formula; symmetry; case; theory; result; measured
trigonal Ni-Ga-Al compound Ni2Ga2Al; No. 164; -; r2SCAN; "ρ_calc 6.98 g/cm3; decomposition energy ΔE_d (compound minus competing phases) -7 meV/atom; cohesive energy per atom 4.22 eV per atom; total density of states (TDOS) at E_F 0.25 per eV per atom"; -
orthorhombic CsCuAl2Te4 (cesium copper aluminum telluride); No. 40; -; r2SCAN+rVV10; "ρ_calc 4.80 g/cm3; cohesive energy per atom 3.48 eV per atom"; -
orthorhombic In3AsP2; No. 44; -; r2SCAN; "ρ_calc 5.00 g/cm3; decomposition energy ΔE_d (compound minus competing phases) 3 meV/atom; cohesive energy per atom 3.18 eV per atom"; -
orthorhombic K4LiAlO4 (potassium lithium aluminum oxide); No. 61; -; r2SCAN; "ρ_calc 2.58 g/cm3; decomposition energy ΔE_d (compound minus competing phases) 48 meV/atom; cohesive energy per atom 3.95 eV per atom"; -
cubic CaCu3Co4O12 (calcium copper cobalt oxide); No. 204; -; r2SCAN; "ρ_calc 6.21 g/cm3; decomposition energy ΔE_d (compound minus competing phases) 12 meV/atom; cohesive energy per atom 4.60 eV per atom; total density of states (TDOS) at E_F 0.48 per eV per atom"; -
rhombohedral Sn7As6Te; No. 148; -; r2SCAN; "ρ_calc 6.73 g/cm3; cohesive energy per atom 3.08 eV per atom; total density of states (TDOS) at E_F 0.38 per eV per atom"; -
trigonal barium diselenide (BaSe2); No. 152; -; r2SCAN+rVV10; "ρ_calc 4.86 g/cm3; decomposition energy ΔE_d (compound minus competing phases) 64 meV/atom; cohesive energy per atom 4.12 eV per atom"; BaSe2 (ThC2 type, C2/c): density 4.94 g/cm³ (X-ray diffraction)
cubic Co-Ga compound CoGa2; No. 225; -; r2SCAN; "ρ_calc 7.49 g/cm3; decomposition energy ΔE_d (compound minus competing phases) 137 meV/atom; cohesive energy per atom 3.54 eV per atom; total density of states (TDOS) at E_F 0.64 per eV per atom"; -
Cs3BiTe3; Cmce; no spin; r2SCAN+rVV10; "ρ_calc 4.55 g/cm3; cohesive energy per atom 2.72 eV per atom"; -
LiHg2Cd4Ga; I4/mcm; -; r2SCAN; "ρ_calc 9.01 g/cm3; decomposition energy ΔE_d (compound minus competing phases) 57 meV/atom; cohesive energy per atom 1.26 eV per atom; total density of states (TDOS) at E_F 0.29 per eV per atom"; -
monoclinic Mo5Ge2As2; No. 12; -; PBEsol; "ρ_calc 8.78 g/cm3; decomposition energy ΔE_d (compound minus competing phases) 16 meV/atom; total density of states (TDOS) at E_F 0.36 per eV per atom"; -
delafossite CuTaN2; R-3m; -; r2SCAN+rVV10; "ρ_calc 9.21 g/cm3; decomposition energy ΔE_d (compound minus competing phases) 142 meV/atom; cohesive energy per atom 6.22 eV per atom"; -